First-principles data

At the HSE06 level, the TiO(SO4)·H2O(001) surface in P212121 (O-terminated, with OH beneath, from the bulk band edges) shows a VBM depth below vacuum of 8.6 eV.
According to HSE06, a defect pair of a vanadium substitutional on silicon and interstitial hydrogen in 4H-silicon carbide has a transition level ε(+/2+) measured from the VBM of 0.66 eV, a transition level ε(+/2+) measured down from the CBM of 2.48 eV, a transition level ε(0/+) measured from the VBM of 1.24 eV, a transition level ε(0/+) measured down from the CBM of 1.90 eV, a transition level ε(-/0) measured from the VBM of 2.29 eV and a transition level ε(-/0) measured down from the CBM of 0.85 eV.
According to r²SCAN with HSE06 band edges, a magnesium substitutional on yttrium in Al4Y2Sr6O15 in C2 has a number of unpaired electrons (q = +1) of 0.00, a number of unpaired electrons (q = 0) of 1 and a number of unpaired electrons (q = -1) of 0.00.
At the r2SCAN level, a defect pair of a boron substitutional on silicon and a fluorine substitutional on oxygen in disilicon dinitride oxide (Si2N2O) in Cmc21 shows a complex binding energy (positive = bound) for B_Si[-] + F_O[+] -> (B_Si–F_O)[0] of 2.79 eV.
According to RPA+ on HSE06's orbitals, arsenic interstitial migration in β-silicon nitride (1- charge state) (remark: this method missed its lab check) has a migration barrier along [0 0 1] of 0.36 eV.
At the r2SCAN level, the yavapaiite-type BaGeP2O8(100) surface (O-terminated, with O and P beneath, from the bulk band edges) shows a VBM depth below vacuum of 9.2 eV.
At the r²SCAN with HSE06 band edges level, a nitrogen substitutional on sulfur in Zn3P2S8 in P-4n2 (Wyckoff position 8i (0.02, 0.75, 0.86)) (remark: further charges may be stable) shows a full width at half maximum of the emission band at 300 K for electron capture at charge 0 of 0.51 eV.
At the r2SCAN level, Ni/Si site exchange in Ni2Sc3Si3 in Cmcm (charge: 0) shows a defect formation energy E_form of a closely spaced antisite pair of 1.62 eV.
At the r2SCAN level, the (10-10) surface of CoSc7Cl12 in R-3 (ending in Cl over Cl, half a plane of Sc2Cl2, ScCl, Cl, ScCl and CoSc, from the bulk band edges) shows a conduction band minimum below the vacuum level of 3.9 eV.
At the r²SCAN with HSE06 band edges level, Cl on O's site in brannerite-type ZnV2O6 in C2/m (site 4i at 0.35 0 0.89) shows a transition level ε(0/+) measured from the VBM of 2.41 eV and a transition level ε(0/+) measured down from the CBM of 1.40 eV.
At the r²SCAN with HSE06 band edges level, a fluorine substitutional on oxygen in Zr3GeO8 in I-42m (Wyckoff position 8i (0.21, 0.21, 0.41)) (remark: further charges may be stable) shows a transition level ε(-/+) measured from the VBM of 4.50 eV and a transition level ε(-/+) measured down from the CBM of 1.22 eV.
According to r2SCAN, a neutral vacant nickel site in Ni2Ta in I4/mmm (Ni-rich) has an E_form of 1.9 eV.